Simulation summary

crystal  symmetry  method  remark  magnetic moment per atom [μB per atom]
Mg$_2$Co$_5$BeB$_2$  #127  r²SCAN  the magnetic order is undecided  0.09